{"formula": "Mg3Rh2PdIn3", "sg": "P-62m, #189", "case": "silver substituting for rhodium, 1 in every 6 substituted", "xc": "HSE06", "density of states within about 0.4 eV of the Fermi level [states/eV per atom]": 0.343}
{"formula": "Pb2ZnHgTe4", "sg": "P2/m", "xc": "PBEsol", "density of states within about 0.4 eV of the Fermi level [states/eV per atom]": 0.304}